Simulation summary

CdZn<sub>3</sub>S<sub>3</sub>Se [R3m, rhombohedral] by PBEsol+D3(BJ) => electron band mass 0.14 m₀
yttrium indium nitride YIn<sub>4</sub>N<sub>5</sub> [I4/m, tetragonal], -1.5% (001) biaxial strain by mBJ => electron band mass 0.18 m₀
scandium indium nitride Sc<sub>3</sub>InN<sub>4</sub> [P-43m, cubic], +0.5% (111) biaxial strain by mBJ => electron band mass 0.37 m₀
Mg<sub>2</sub>GeSiO<sub>6</sub> [Cc, monoclinic], +1.5% shear deformation between [100] and [010] by PBE+D3(BJ) => electron band mass 0.43 m₀
GaAlP2 [Cm], +2.4% uniaxial strain along [010], other dimensions held by r2SCAN => electron band mass 0.34 m₀
potassium bifluoride [I4/mcm, tetragonal], uniaxial strain ∥ [100]: -0.75% by r2SCAN => electron band mass 0.57 m₀
demicheleite-(Br) (bismuth sulfobromide), (010) plane strained biaxially by +2%, remaining dimensions unchanged by r²SCAN+D4 => electron band mass 0.43 m₀
scandium gallium oxide ScGaO<sub>3</sub> [R3c, rhombohedral], cell parameters taken from ScAlO<sub>3</sub> by PBE (remark: doubtful) => electron band mass 0.57 m₀
HfGeO4 [P-421m] by PBE => electron band mass 0.42 m₀
scandium tantalate [I4<sub>1</sub>md, tetragonal] by PBE => electron band mass 0.94 m₀
GaIn<sub>2</sub>BP<sub>4</sub> [Pm, monoclinic] by r2SCAN (remark: doubtful) => electron band mass 0.38 m₀
CuBiSbCl [P3m1, trigonal] by LDA => electron band mass 0.29 m₀
KNaLi2Se2 [P4mm] by PBE+D3(BJ) => electron band mass 0.27 m₀
Pb<sub>6</sub>SSe<sub>3</sub>Te<sub>2</sub> [Pm, monoclinic] by PBEsol (remark: doubtful) => electron band mass 0.12 m₀
scandium gallium aluminum nitride ScGaAlN<sub>3</sub> [P3m1, trigonal] by PBE => electron band mass 0.47 m₀
BiSbS3, sheet by PBE => electron band mass 0.18 m₀
germanium monosulfide [Cmcm, orthorhombic] by rev-vdW-DF2 => electron band mass 0.27 m₀
titanium orthosilicate [P2, monoclinic], uniaxial strain ∥ [010]: -2.4% by r2SCAN (remark: doubtful) => electron band mass 1.93 m₀
Ti<sub>2</sub>N<sub>2</sub>O [Cc, monoclinic], (001) plane strained biaxially by -3.6%, remaining dimensions unchanged by PBE (remark: doubtful: the result may have an error that comes from the set-up or the analysis) => electron band mass 1.48 m₀
Hf<sub>3</sub>Ti<sub>3</sub>N<sub>4</sub>O<sub>6</sub> [Cm, monoclinic], +1.2% (001) biaxial strain by r2SCAN => electron band mass 1.25 m₀
ZrGeO4 [I-4m2], at 8 GPa by PBE => electron band mass 0.62 m₀
WMoSSe<sub>3</sub> [P3m1, trigonal] by rev-vdW-DF2 => electron band mass 0.54 m₀
SnSi<sub>5</sub>Ge<sub>6</sub> [Pm, monoclinic], uniaxial strain ∥ [100]: +1.6% by GFN1-xTB (tight binding) (remark: doubtful: the gap is so narrow that the bands may be inverted) => electron band mass 0.31 m₀
wurtzite aluminum antimonide, +1.5% (0001) biaxial strain by MS2 => electron band mass 0.16 m₀; vs measured: unstrained AlSb (F-43m): electron mass = 0.39 m_e (300 K)
barium lead zirconium oxide BaPbZr<sub>2</sub>O<sub>6</sub> [P4/mmm, tetragonal], +1% (001) biaxial strain by LDA (remark: doubtful) => electron band mass 0.52 m₀
Rh2O3 [R-3c], +0.8% biaxial strain in the (0001) plane by PBE => electron band mass 2.36 m₀
AgSbTi<sub>2</sub>O<sub>6</sub> [R3, rhombohedral], -2.25% (0001) biaxial strain by PBE => electron band mass 1.23 m₀
Al<sub>4</sub>PAs<sub>3</sub> [Pmm2, orthorhombic], +0.75% (001) biaxial strain by r2SCAN (remark: doubtful) => electron band mass 0.30 m₀
lithium tetrabromogallate (LiGaBr4) [Cmmm], same cell size and shape as LiAlBr4 by PBE+D3(BJ) (remark: doubtful) => electron band mass 0.28 m₀
calcite-type GaBO3 [R-3c] by r2SCAN => electron band mass 0.53 m₀
ZrP<sub>2</sub>S<sub>6</sub> [Fdd2, orthorhombic], cell parameters taken from TiP<sub>2</sub>S<sub>6</sub> by PBEsol => electron band mass 1.16 m₀
Cs2AgSbCl6 double perovskite [Fm-3m], +1.8% shear strain between [110] and [001] by TPSS (remark: doubtful) => electron band mass 0.36 m₀